Calculated properties

According to HSE06 ΔSCF on r2SCAN+rVV10 geometries, a surface N atom (bonded to 2 Si, and to C of the adsorbate; 0.3 Å below the adsorbate-free surface's top heavy atom) beside intact adsorbed RuCp2 on bare β-Si3N4(0001) (coverage 0.67 per nm²) (remark: its lab check passed, but had no case like this; the surface is metastable, as it has a lower form; partly dissociated, with a bond stretched by over 18%) has a N 1s BE (vs. E_vac of the adsorbate-free surface, one-point calibration to experiment) of 402.95 eV and a N 1s binding energy shift relative to the substrate peak of 0.29 eV.

At the HSE06 ΔSCF on r2SCAN+rVV10 geometries level, an N atom (bonded to 2 H and C, and to Hf of the surface; donating an H bond to O) of intact adsorbed aniline on hydroxyl-terminated monoclinic HfO2 (-111) (terminal OH: 2.3 nm⁻², bridging OH: 2.3 nm⁻², H2O: 2.3 nm⁻²) (surface coverage 0.76 nm⁻²) (remark: its lab check passed, but had no case like this) shows a N 1s BE (vs. E_vac of the adsorbate-free surface, one-point calibration to experiment) of 405.07 eV.

At the r2SCAN ΔSCF on r2SCAN+rVV10 geometries level, a surface N atom (bonded to 2 H and Al, and to Sn of the adsorbate; donating an H bond to N; level with the adsorbate-free surface's top heavy atom) beside the adsorbed product of the step N-H* + Sn(NMe2)4 → N-Sn(NMe2)3* + HNMe2 on AlN(10-10), with one NH2 on each top Al and one H on each top N (coverage 1.08 per nm²) (remark: its lab check passed, but had no case like this; the product may have lower forms) shows a N 1s BE (vs. E_vac of the adsorbate-free surface, one-point calibration to experiment) of 402.11 eV, a N 1s binding energy shift relative to the substrate peak of 1.24 eV, a N 1s core-level shift excluding final-state screening, relative to the same line of the substrate of 0.60 eV and a final-state contribution to the N 1s core-level shift relative to the substrate peak of 0.64 eV.

At the r2SCAN ΔSCF level, an added N atom (bonded to 1 N at 1.40 Å and 3 Ti at 2.04 to 2.16 Å; in the electrode's outer plane) at interstitial N (in the electrode's outer plane) in a stack of TiN(001)/m-HfO2(010)/TiN(001) stack with 7.5 extra O atoms per nm² (remark: atoms' shifts narrowly missed their lab check; one small model of the interface; includes a wider rearrangement of the stack) shows a N 1s BE (vs. E_F, calibrated to one measured line) of 397.41 eV and an E_B(N 1s) − mean E_B(N 1s, defect-free electrode interior) of 0.35 eV.

According to PBEsol ΔSCF on r2SCAN+rVV10 geometries, an N atom (in C8H20N2Ti; bonded to 2 C and Ti; one of 2 alike) of the adsorbed product of the step O-H* + O-Ti(NEt2)3* → (O)2Ti(NEt2)2* + HNEt2 (earlier: Ti(NEt2)4 binds at O-H and loses NEt2 as HNEt2) on hydroxyl-covered anatase TiO2(001) with a terminal OH density of 4.7 × 10¹⁴ cm⁻² (surface coverage 0.78 nm⁻²) (remark: its lab check passed, but had no case like this; the real surface's full reconstruction is left out; the product may have lower forms) has a N 1s BE (vs. E_vac of the adsorbate-free surface, one-point calibration to experiment) of 403.14 eV.

At the PBEsol ΔSCF on r2SCAN+rVV10 geometries level, an N atom (in N2, which has no bond to the surface; bonded to N; one of 2 alike) of reacted N2O (split into N2 (with no bond to the surface) and O (on Si)) on bare Si0.5Ge0.5(100), with buckled dimers (p(2×2)) (coverage 0.82 per nm²) (remark: one random arrangement of the alloy; other products may be lower; less sure, as electrons probably drifted into a level that the hole pulls down; a charge-transfer final state, so the main line may lie higher) shows a N 1s BE (vs. E_vac of the adsorbate-free surface, one-point calibration to experiment) of 405.72 eV.

At the HSE06 ΔSCF on r2SCAN+rVV10 geometries level, a surface N atom (bonded to 2 H and Ga, and to Mo of the adsorbate; donating an H bond to N; level with the adsorbate-free surface's top heavy atom) beside intact adsorbed MoO2Cl2 on GaN(10-10), with one NH2 on each top Ga and one H on each top N (coverage 1.01 per nm²) (remark: its lab check passed, but had no case like this) shows a N 1s BE (vs. E_vac of the adsorbate-free surface, one-point calibration to experiment) of 402.84 eV and a N 1s binding energy shift relative to the substrate peak of 1.66 eV.

At the RPBE ΔSCF on r2SCAN+rVV10 geometries level, an N atom (bonded to 3 C and Al) of intact adsorbed AlH3(NMe3) on clean (0001) surface of ruthenium (surface coverage 0.99 nm⁻²) (remark: its lab check passed, but had no case like this; the hole is probably overscreened in this small cell) shows a N 1s binding energy (referenced to the Fermi level, calibrated to one measured line) of 402.22 eV.

At the HSE06 ΔSCF on r2SCAN+rVV10 geometries level, an N atom (in C8H26HfN4; bonded to 2 C and Hf; one of 2 alike) of reacted Hf(NMe2)4 (turned into C8H26HfN4 (with H2 from the slab, on O)) on hydroxylated (001) surface of monoclinic ZrO2 with 7.5 bridging OH groups per nm² (surface coverage 0.93 nm⁻²) (remark: its lab check passed, but had no case like this; other products may be lower) shows a N 1s BE (vs. E_vac of the adsorbate-free surface, one-point calibration to experiment) of 402.69 eV.

At the PBEsol ΔSCF on r2SCAN+rVV10 geometries level, an N atom (in C6H14N; bonded to 2 C, and to 2 Cu of the surface) of the adsorbed product of the step SiH3(NiPr2) → SiH3* + NiPr2* on bare Cu(111) (coverage 1.14 per nm²) (remark: its lab check passed, but had no case like this; the product may have lower forms) shows a N 1s binding energy (referenced to the Fermi level, calibrated to one measured line) of 397.54 eV.

According to PBEsol ΔSCF on r2SCAN+rVV10 geometries, an N atom (bonded to 2 C and Si, and to Si of the surface) of intact adsorbed SiH(NMe2)3 on dehydrated amorphous SiO2 surface exposing strained silicon atoms and bearing 1.4 free OH groups per square nanometer (surface coverage 0.69 nm⁻²) (remark: its lab check passed, but had no case like this; one small patch, and a learned potential made the glass; the surface is metastable, as it has a lower form; at best metastable, as a reacted form is lower) has a N 1s BE (vs. E_vac of the adsorbate-free surface, one-point calibration to experiment) of 406.27 eV.

According to PBEsol ΔSCF on r2SCAN+rVV10 geometries, an N atom (bonded to 2 H and C, and to Mo of the surface) of intact adsorbed MeNH2 on bare Mo(110) (coverage 0.89 per nm²) (remark: its lab check passed, but had no case like this) has a N 1s binding energy (referenced to the Fermi level, calibrated to one measured line) of 400.00 eV.

At the HSE06 ΔSCF level, an N atom (bonded to 1 H at 1.03 Å and 3 Si at 1.87 to 1.96 Å; bonded to the added H; 0.9 Å into the 4H-SiC from the interface at the C face (000-1) of 4H-SiC) at interstitial H (charge +1; 0.1 Å into the amorphous SiO2 from the interface at the C face (000-1) of 4H-SiC) in a stack of nitrided SiO2/4H-SiC (polar faces) (remark: atoms' shifts narrowly missed their lab check; one small model of the interface) shows a N 1s CEBE (zero at E_V of 4H-SiC, scale calibrated to one measured line) of 398.96 eV.

At the r2SCAN ΔSCF on r2SCAN+rVV10 geometries level, an N atom (bonded to N, and to 2 Ta of the surface) of intact adsorbed N2 on clean, distorted cubic TaN(100) surface (surface coverage 0.65 nm⁻²) (remark: its lab check passed, but had no case like this; the thin slab distorts; the surface is metastable, as it has a lower form; the slab is probably too thin, so it may be 0.4 eV off) shows a N 1s binding energy (referenced to the Fermi level, calibrated to one measured line) of 398.79 eV, a N 1s binding energy shift relative to the substrate peak of 0.37 eV, a N 1s core-level shift excluding final-state screening, relative to the same line of the substrate of 0.69 eV and a final-state contribution to the N 1s core-level shift relative to the substrate peak of -0.32 eV.

At the HSE06 ΔSCF on r2SCAN+rVV10 geometries level, an N atom (in C12H31MoN4; bonded to H, 2 C and Mo; donating an H bond to O) of reacted Mo(NtBu)2(NMe2)2 (turned into C12H31MoN4 (with H from the slab, on O)) on Si(100)-(2×1):H,OH with one of each on every dimer and all OH along the same edge of the row (surface coverage 0.42 nm⁻²) (remark: its lab check passed, but had no case like this; the surface is metastable, as it has a lower form; other products may be lower) shows a N 1s BE (vs. E_vac of the adsorbate-free surface, one-point calibration to experiment) of 404.48 eV.

According to PBEsol ΔSCF on r2SCAN+rVV10 geometries, an N atom (in F2HN, which has no bond to the surface; bonded to H and 2 F; donating an H bond to N) of reacted NF3 (split into F2HN (with H from the slab, with no bond to the surface) and F (on Ti)) on TiN(111) with a complete NH monolayer at the would-be N positions (surface coverage 1.08 nm⁻²) (remark: its lab check passed, but had no case like this; an idealized termination; other products may be lower; a charge-transfer final state, so the main line may lie higher) has a N 1s binding energy (referenced to the Fermi level, calibrated to one measured line) of 402.29 eV and a N 1s binding energy shift relative to the substrate peak of 4.85 eV.

At the HSE06 ΔSCF on r2SCAN+rVV10 geometries level, an N atom (in N2, which has no bond to the surface; bonded to N; one of 2 alike) of reacted N2O (split into N2 (with no bond to the surface) and O (on P)) on bare InP(110) (coverage 0.68 per nm²) (remark: its lab check passed, but had no case like this; other products may be lower; less sure, as electrons probably drifted into a level that the hole pulls down; a charge-transfer final state, so the main line may lie higher) shows a N 1s BE (vs. E_vac of the adsorbate-free surface, one-point calibration to experiment) of 406.61 eV.

According to r2SCAN ΔSCF on r2SCAN+rVV10 geometries, an N atom (in C4H12InN2; bonded to 2 C and In, and to Zn of the surface) of the adsorbed product of the step O-H* + In(NMe2)3 → O-In(NMe2)2* + HNMe2 on hydroxyl-covered wurtzite-type ZnO(0001) bearing 5.6 bridge-bonded OH groups per square nanometer (surface coverage 0.92 nm⁻²) (remark: its lab check passed, but had no case like this; the slab has an unscreened polarization field; the slab's own field lowers the top's lines by roughly 0.2 eV against the substrate's; the product may have lower forms) has a N 1s BE (vs. E_vac of the adsorbate-free surface, one-point calibration to experiment) of 401.29 eV.